Calculated properties

crystal	case	functional	remark	¹¹⁵In quadrupolar coupling constant C_Q [MHz]
amorphous InGaZnO4	In atom (bonded to 6 O; 2.54 Å from the defect) at interstitial H (charge -1; as a hydroxyl; nearest metals Zn at 2.1 Å, Ga at 2.4 Å, In at 2.5 Å, Zn at 2.6 Å and Zn at 2.7 Å)	HSE06 on r2SCAN geometries	such values missed their lab check, which had only other elements; a learned potential made the glass; metals trap two of the electrons, and in HSE06 such forms are almost never as stable as charge +1; includes a lasting rearrangement of the glass	-272